formula; space group; system; method; calculated band gap [eV]; measured
ZrCuAl; P63/mmc; on the lattice of TiCuAl; r²SCAN; 0.00; -
orthorhombic PbNb5; Cmmm; -; GGA-PBEsol; 0.00; -
SnGeSi; C2/m; -2.4% biaxial strain in the (100) plane; BEEF-vdW; 0.00; -
trigonal TiPtTe3S; P3m1; -; LDA; 0.00; -
monoclinic CuAuRb2Se2; C2/m; lattice fixed to that of Rb2AuCuTe2; HSE; 2.24; -
InTi2C MAX phase; -; (10-10) plane strained biaxially by +3.6%; rev-vdW-DF2; 0.00; unstrained InTi2C (P63/mmc): band gap = 0 eV (a metal, no gap)
cubic AgTeF6; Fm-3m; (111) plane strained biaxially by +1.6%; r²SCAN; 0.00; -
trigonal IrLa2; P-3m1; -; vdW-DF; 0.00; -
Mg3CdCu2; P4/mmm; -; AM05; 0.00; -
orthorhombic ordered CaSe0.25Te0.75; Cmmm; +1.5% strain applied along the [010] axis; GGA-PBEsol; 1.38; -
Mg4Pd3In; P4/mmm; -; GGA-PBEsol; 0.00; -
In2Ga2TeSe2S; Cm; -; DD-PBE0; 1.31; -